Compound  Space group  Case  Functional  Result
Y2RuIrGa  Imm2, No. 44  -  DFT (r2SCAN)  C44 18.9 GPa; C55 48.3 GPa; C66 45.8 GPa
Pd8Pt2Ag  C2/m, No. 12  -  DFT (r2SCAN)  C11 270 GPa; C12 165 GPa; C13 123 GPa; C22 235 GPa; C23 165 GPa; C33 271 GPa
Rb2CoNp3O12  R-3m, No. 166  -  hybrid DFT (HSE06)  calculated minimum direct energy gap 2.74 eV
K2PaNpS4  P2/m, No. 10  237Np Mössbauer spectroscopy  r2SCAN+rVV10  Np IS vs. NpAl2 23 mm/s
LaMg6In4  P-6m2, No. 187  -  DFT (r2SCAN)  imaginary dielectric function ε2 (interband only) at 3 eV 13; imaginary dielectric function ε2 (interband only) at 5 eV 2.7
NaSCN·2H2O  C2/c  -  r2SCAN+rVV10  ∂Eg/∂p 129 meV/GPa; calculated change in band gap per unit volumetric strain -2.37 eV; calculated logarithmic volume derivative of the minimum direct bandgap -2.47 eV; modulus of hydrostatic compression 18.5 GPa
Ta2Ru  P-3m1, No. 164  -  DFT (r2SCAN)  nearest-neighbour Ta–Ru distance 2.72 Å; NN Ta–Ta separation 2.76 Å
Pt5B  P2_1/c, No. 14  -  DFT (r2SCAN)  DOS at EF 0.70 per eV per atom